1. MnO6Sn2Zn (R3, No. 146): LDA density of states within about 0.2 eV of the Fermi level 0.221 states/eV per atom, spin polarisation near the Fermi level 97.82 %, largest spin moment on one atom 4.407 μB
2. In5Mg3Pt4 (P-43m, No. 215): HSE06 computed band gap 0.00 eV
3. ordered PbGe0.25Sn0.75 (Amm2, No. 38): r²SCAN (remark: without LO-TO splitting) highest zone-center phonon frequency 189 cm-1
4. ordered Mg0.5Zn0.5Se0.75Te0.25 (Cm, No. 8): MACE-MPA-0 (machine-learned potential) transverse speed of sound in a polycrystal 2.052 km/s, elastic Debye temperature 227.7 K
5. BaNO2Ta (P4mm, No. 99): r²SCAN lattice constant a 4.056 Å, lattice constant c 4.334 Å, density 8.484 g/cm³, mean distance to the nearest neighbour 2.123 Å, mean distance from Ba to its 12 nearest neighbours 2.940 Å
6. MoN2Nb (Pmc2_1, No. 26): PBEsol lowest optical phonon at the zone centre (negative if imaginary) 163.4 cm⁻¹, electron-phonon coupling constant λ 0.520, electrons' mean free path at 300 K 5.570 nm
7. L10 IrV (P4/mmm, No. 123): PBEsol+DMFT largest lasting moment of a d shell in the paramagnet 0.327 μB, largest instantaneous moment of a d shell 1.865 μB, mass enhancement of the quasiparticles 1.277
8. HgZn4SSe4 (R3m), +1% biaxial strain in the (10-10) plane, other dimensions held: PBEsol lowest optical phonon at the zone centre (negative if imaginary) 23.38 cm⁻¹
9. LuN2Ta (P6_3/mmc, No. 194): HSE06 bulk modulus 279 GPa
10. CsCuGe2 (P42/mmc): r²SCAN volume 49.2 Å³/atom
11. AgS2Y (P-42_1m, No. 113): GW (G0W0@r²SCAN) computed band gap 2.30 eV
12. CHfNTi3 (Amm2, No. 38): HISS density of states within about 0.2 eV of the Fermi level 0.360 states/eV per atom
13. Al2As6Ga2In3Sb (Cm, No. 8): HSE06 computed band gap 0.70 eV
14. ordered Zn0.25Hg0.75Te0.25Se0.75 (Cm, No. 8): r²SCAN density 7.369 g/cm³, mean distance to the nearest neighbour 2.563 Å, lattice constant a 8.732 Å, lattice constant b 8.685 Å, lattice constant c 7.496 Å, β of the conventional cell 125.1 °
15. Br3RbV (P6_3/mmc, No. 194): MACE-MPA-0 (machine-learned potential) (remark: not the ground state) formation energy -1.37 eV/atom
16. Ag2CdLa (R-3m, No. 166): PBEsol volume 22.8 Å³/atom
17. Ag3F7Sn (Cm, No. 8), at 4 GPa: PBEsol computed smallest direct gap 0.585 eV
18. ordered Na1.25Li0.75S (Pm, No. 6): PBEsol+D3(BJ) (remark: doubtful: it includes the strain energy of another functional's geometry) energy of mixing from Li2S and Na2S in the Pnma structure 13.11 meV/atom
19. AlBP2 (P3m1, No. 156), at 1.5 GPa: rSCAN computed band gap 0.70 eV
20. MgZrN2 (I41/amd), -1% biaxial strain in the (001) plane: r²SCAN energy relative to the unstrained cell 3.393 meV/atom, mean in-plane stress, positive in tension -4.647 GPa
21. RhInSn (Ima2): optB88-vdW density of states within about 0.4 eV of the Fermi level 0.473 states/eV per atom
22. ordered Ba0.5Sr0.5Si2 (F-43m, No. 216): r²SCAN+D3(BJ) volume 24.1 Å³/atom
23. Ta2NbSi (Ama2), +0.5% biaxial strain in the (010) plane: HSE06 density of states within about 0.2 eV of the Fermi level 0.775 states/eV per atom, energy relative to the unstrained cell 0.617 meV/atom, mean in-plane stress, positive in tension 1.398 GPa
24. ordered Cd0.5Zn0.5S0.5Se0.5 (P3m1, No. 156): optB86b-vdW formation energy -0.69 eV/atom